When AgTeSe (R3m, No. 160) is calculated with r2SCAN+rVV10, the electric field gradient V_zz at Ag is -0.59 ×10²¹ V/m², the (V_xx − V_yy)/V_zz at the Ag site is 0.00, the electric field gradient V_zz at Te is 53.7 ×10²¹ V/m², the (V_xx − V_yy)/V_zz at the Te site is 0.00, the electric field gradient V_zz at Se is 32.4 ×10²¹ V/m² and the (V_xx − V_yy)/V_zz at the Se site is 0.00.
When C14H14N2O6Sn (C2/c, No. 15) is calculated with r2SCAN+rVV10, the electric field gradient V_zz at N is -7.61 ×10²¹ V/m², the (V_xx − V_yy)/V_zz at the N site is 0.23, the N quadrupolar coupling constant C_Q (absolute value) is 3.76 MHz, the highest zero-field quadrupole resonance frequency of the N nuclei is 3.04 MHz, the electric field gradient V_zz at Sn is -48.6 ×10²¹ V/m² and the (V_xx − V_yy)/V_zz at the Sn site is 0.08.